With rVV10, we obtain for SrPbO2 (Pmc21) a me* of 0.26 m_0.
Calculations on Ca2SnTe3 (Immm) with r2SCAN meta-GGA yield a me* of 0.13 m_0.
Calculations on AuAlSe2 (gold aluminum selenide) (I-42d) with r2SCAN+D3(BJ)-ATM yield a me* of 0.10 m_0.
With r2SCAN meta-GGA, we obtain for NaTlO2 (R3m) a me* of 0.26 m_0.